Q: What does r2SCAN+rVV10//rev-vdW-DF2 give for the reaction Ru(acac)2(CO)2(g) + 18 H2O(g) → Ru(s) + 12 CO2(g) + 25 H2(g) (acac: acetylacetonate) (remark: this method missed its lab check, putting depositions too far uphill)?
A: The ΔE_rxn (electronic) is 11.70 eV, the Gibbs free energy change at 200 °C for gaseous reactants and products each at 1 bar is -2.37 eV, the Gibbs free energy change at 300 °C for gaseous reactants and products each at 1 bar is -4.35 eV and the Gibbs free energy change at 400 °C for gaseous reactants and products each at 1 bar is -6.39 eV.

Task: estimate the r2SCAN+rVV10//rev-vdW-DF2 result for the reaction MoI₄(gas) + 4/3 BH₃(gas) ⟶ Mo(solid) + 4/3 BI₃(gas) + 2 H₂(gas) (remark: this method missed its lab check, putting depositions too far uphill).
Answer: ΔE_rxn (electronic) -0.88 eV, Gibbs free energy change at 200 °C for gaseous reactants and products each at 1 bar -1.36 eV, Gibbs free energy change at 300 °C for gaseous reactants and products each at 1 bar -1.43 eV and Gibbs free energy change at 400 °C for gaseous reactants and products each at 1 bar -1.50 eV